DFT results

* MgAl₂Se₃S (#8): TM energy of mixing from MgAl2Se4 and MgAl2S4 in the I-42m structure 4.111 meV/atom